Calculated properties

When IrRh₃Zn₄ in P4/mmm is calculated with r2SCAN, the mean Rh Bader volume is 16.1 Å³, the mean Ir Bader volume is 17.8 Å³ and the mean Zn Bader volume is 10.2 Å³. When LiO₂Yb in I4₁/amd is calculated with r2SCAN, the mean Li Bader volume is 3.5 Å³, the mean Yb Bader volume is 11.9 Å³ and the mean O Bader volume is 16.2 Å³. We ran r2SCAN+rVV10 on FrCuAm2S4 in Cmcm and found that its mean Fr Bader volume is 36.4 Å³, its mean Cu Bader volume is 13.2 Å³, its mean Am Bader volume is 20.7 Å³ and its mean S Bader volume is 27.8 Å³. We ran r2SCAN on Al₂Ca₄Mg in R3̄m and found that its mean Ca Bader volume is 17.9 Å³, its mean Mg Bader volume is 21.5 Å³ and its mean Al Bader volume is 59.9 Å³. We ran r2SCAN on Nb₁₀O₄₇Sr₂₂ in P1 and found that its mean Sr Bader volume is 17.0 Å³, its mean Nb Bader volume is 10.3 Å³ and its mean O Bader volume is 15.9 Å³. When Zr6SnBi in Pm-3 is calculated with r2SCAN, the mean Zr Bader volume is 19.9 Å³, the mean Sn Bader volume is 30.6 Å³ and the mean Bi Bader volume is 31.5 Å³. When C₁₈H₃₂N₈O₆PtS₄ in P1̄ is calculated with r2SCAN+rVV10, the mean N Bader volume is 12.8 Å³, the mean H Bader volume is 5.5 Å³, the mean Pt Bader volume is 21.4 Å³, the mean C Bader volume is 7.9 Å³, the mean O Bader volume is 16.0 Å³ and the mean S Bader volume is 25.7 Å³. When C₁₄H₁₆N₁₄Zn in C2/m is calculated with r2SCAN+rVV10, the mean Zn Bader volume is 9.2 Å³, the mean C Bader volume is 9.9 Å³, the mean N Bader volume is 13.4 Å³ and the mean H Bader volume is 5.6 Å³. We ran r2SCAN on wurtzite-stannite Cu₂S₄SnZn and found that its mean Cu Bader volume is 13.9 Å³, its mean Zn Bader volume is 13.2 Å³, its mean Sn Bader volume is 18.5 Å³ and its mean S Bader volume is 24.8 Å³. We ran r2SCAN on Al₃PtSr₂ in P6₃/mmc and found that its mean Sr Bader volume is 18.9 Å³, its mean Pt Bader volume is 37.2 Å³ and its mean Al Bader volume is 19.2 Å³. We ran r2SCAN+rVV10 on C₁₃H₁₉ClO₃ in P1̄ and found that its mean C Bader volume is 7.4 Å³, its mean H Bader volume is 5.9 Å³, its mean O Bader volume is 16.7 Å³ and its mean Cl Bader volume is 28.7 Å³. When Ti4CrZn3 in P4/mmm is calculated with r2SCAN, the mean Ti Bader volume is 11.8 Å³, the mean Cr Bader volume is 17.4 Å³ and the mean Zn Bader volume is 18.9 Å³. We ran r2SCAN on BeCaO₆Si₂ in C2/c and found that its mean Ca Bader volume is 12.0 Å³, its mean Be Bader volume is 1.4 Å³, its mean Si Bader volume is 2.8 Å³ and its mean O Bader volume is 16.1 Å³. When Ga₂SiSnSr₃ in Imm2 is calculated with r2SCAN, the mean Sr Bader volume is 21.8 Å³, the mean Ga Bader volume is 26.8 Å³, the mean Sn Bader volume is 44.2 Å³ and the mean Si Bader volume is 39.3 Å³. When Cl₈Hg₂KRh in P1̄ is calculated with r2SCAN+rVV10, the mean K Bader volume is 22.7 Å³, the mean Hg Bader volume is 21.2 Å³, the mean Rh Bader volume is 12.9 Å³ and the mean Cl Bader volume is 28.0 Å³. When NaTb(SO₄)₂·H₂O in P3₁21 is calculated with r2SCAN, the mean Na Bader volume is 8.6 Å³, the mean Tb Bader volume is 13.1 Å³, the mean H Bader volume is 2.2 Å³, the mean S Bader volume is 3.4 Å³ and the mean O Bader volume is 15.2 Å³. We ran r2SCAN on CaEu₂O₆Ta in P2₁/c and found that its mean Ca Bader volume is 11.1 Å³, its mean Eu Bader volume is 16.5 Å³, its mean Ta Bader volume is 8.9 Å³ and its mean O Bader volume is 13.9 Å³. We ran r2SCAN on As₃La₂Ni₄Pd in P4̄m2 and found that its mean La Bader volume is 20.2 Å³, its mean Ni Bader volume is 13.3 Å³, its mean Pd Bader volume is 17.9 Å³ and its mean As Bader volume is 19.4 Å³. We ran r2SCAN+rVV10 on CaSb₅Sc₄ in Immm and found that its mean Ca Bader volume is 13.9 Å³, its mean Sc Bader volume is 12.4 Å³ and its mean Sb Bader volume is 39.9 Å³. When Cs₂I₆O₁₈Zr in R3̄ is calculated with r2SCAN, the mean Cs Bader volume is 33.6 Å³, the mean Zr Bader volume is 10.1 Å³, the mean I Bader volume is 17.7 Å³ and the mean O Bader volume is 16.5 Å³. We ran r2SCAN on Pd₂Pt₂Zn in Immm and found that its mean Pd Bader volume is 14.5 Å³, its mean Pt Bader volume is 17.3 Å³ and its mean Zn Bader volume is 10.3 Å³. We ran r2SCAN on Sr₂CmSbO₆ in P2₁/c and found that its mean Sr Bader volume is 16.8 Å³, its mean Bader volume per curium atom is 16.8 Å³, its mean Sb Bader volume is 9.0 Å³ and its mean O Bader volume is 14.5 Å³. We ran r2SCAN on AgAsOSe in P2₁ and found that its mean Ag Bader volume is 21.8 Å³, its mean As Bader volume is 19.3 Å³, its mean O Bader volume is 15.5 Å³ and its mean Se Bader volume is 27.9 Å³. When SrRhCuAs2 in I-4m2 is calculated with r2SCAN, the mean Sr Bader volume is 18.6 Å³, the mean Rh Bader volume is 19.5 Å³, the mean Cu Bader volume is 13.5 Å³ and the mean As Bader volume is 22.9 Å³. When C9H6N6 in P-1 is calculated with r2SCAN+rVV10, the mean C Bader volume is 9.0 Å³, the mean H Bader volume is 6.4 Å³ and the mean N Bader volume is 13.6 Å³. When IrLa₆Pt₂Rh in R3 is calculated with r2SCAN, the mean La Bader volume is 28.1 Å³, the mean Rh Bader volume is 33.8 Å³, the mean Ir Bader volume is 35.7 Å³ and the mean Pt Bader volume is 36.5 Å³. When Ga₂GeNa₂Se₆ in Fdd2 is calculated with r2SCAN+rVV10, the mean Na Bader volume is 10.9 Å³, the mean Ga Bader volume is 14.2 Å³, the mean Ge Bader volume is 15.3 Å³ and the mean Se Bader volume is 37.7 Å³. We ran r2SCAN on Au₂NiZn in P4mm and found that its mean Ni Bader volume is 11.5 Å³, its mean Au Bader volume is 18.0 Å³ and its mean Zn Bader volume is 11.1 Å³. We ran r2SCAN on AlNi₆V in P4/mmm and found that its mean V Bader volume is 8.9 Å³, its mean Ni Bader volume is 12.1 Å³ and its mean Al Bader volume is 5.2 Å³. When BCoRe in Pnma is calculated with r2SCAN, the mean Re Bader volume is 13.1 Å³, the mean Co Bader volume is 8.9 Å³ and the mean B Bader volume is 7.3 Å³. When Ba₂BiFeO₆ in Fm3̄m is calculated with r2SCAN+U, the mean Ba Bader volume is 21.7 Å³, the mean Bi Bader volume is 12.1 Å³, the mean Fe Bader volume is 7.5 Å³ and the mean O Bader volume is 13.0 Å³. When Ag₄Ge₄Sc₃ in Immm is calculated with r2SCAN, the mean Sc Bader volume is 12.5 Å³, the mean Ag Bader volume is 19.5 Å³ and the mean Ge Bader volume is 22.1 Å³.